At the WC level, SrInBi (P3m1) (remark: doubtful: the gap is so narrow that the bands may be inverted) shows a direction-averaged hole mass m<sub>h</sub> (harmonic mean) of 0.198 m_0.
According to PBEsol, ordered Ga<sub>0.75</sub>Al<sub>0.25</sub>Sb<sub>0.75</sub>As<sub>0.25</sub> (Cm) (remark: doubtful: the gap is so narrow that the bands may be inverted) has a direction-averaged hole mass m<sub>h</sub> (harmonic mean) of 0.065 m_0.
According to r2SCAN-L, CsAlS<sub>2</sub> (C2/c) has a direction-averaged hole mass m<sub>h</sub> (harmonic mean) of 2.023 m_0.
According to r²SCAN, Ra<sub>4</sub>SO<sub>3</sub> (C2/m) has a direction-averaged hole mass m<sub>h</sub> (harmonic mean) of 1.108 m_0, a maximum zone-centre phonon frequency ω<sub>max</sub> of the modelled cell of 373.8 cm⁻¹ and a formation energy referenced to the P63/mmc phases of RaO and RaS of 85.60 meV/atom.
At the mTASK level, KTlGeCl6 (F-43m) (remark: doubtful) shows a direction-averaged hole mass m<sub>h</sub> (harmonic mean) of 2.001 m_0.
At the PBEsol level, BaSO<sub>4</sub> (Cmcm) (remark: doubtful) shows a direction-averaged hole mass m<sub>h</sub> (harmonic mean) of 5.562 m_0.
At the r²SCAN level, SnHfO<sub>3</sub> (R3m) shows a direction-averaged hole mass m<sub>h</sub> (harmonic mean) of 0.968 m_0 and a maximum zone-centre phonon frequency ω<sub>max</sub> of the modelled cell of 798.2 cm⁻¹.
According to PBEsol, CuScAl4O8 (R3m) (remark: doubtful) has a direction-averaged hole mass m<sub>h</sub> (harmonic mean) of 5.264 m_0.
At the PBEsol level, Ag<sub>2</sub>CdSiS<sub>3</sub>Te (Cm) shows a direction-averaged hole mass m<sub>h</sub> (harmonic mean) of 0.686 m_0, a modulus of rigidity (Hill average) of 16.83 GPa, a VRH Young's modulus of 45.78 GPa, a ν (Hill average) of 0.360 and a longitudinal wave speed c<sub>L</sub> in a polycrystal of 3.868 km s⁻¹.
According to WC, NbRhGe (F-43m) has a direction-averaged hole mass m<sub>h</sub> (harmonic mean) of 0.401 m_0.
According to r²SCAN, ScZn<sub>3</sub>AlO<sub>6</sub> (R3m) has a direction-averaged hole mass m<sub>h</sub> (harmonic mean) of 1.194 m_0.
At the r²SCAN level, Ga4AlP5 (I-4m2) shows a direction-averaged hole mass m<sub>h</sub> (harmonic mean) of 0.255 m_0.